Within HSE06 hybrid DFT, orthorhombic CsGaBi2Sb2 (Pnma, no. 62) is found to have a computed band gap of 0.6 eV. Within DFT (PBEsol), monoclinic Pt3Ge2 (C2/m, no. 12) is found to have a computed band gap of 0.0 eV.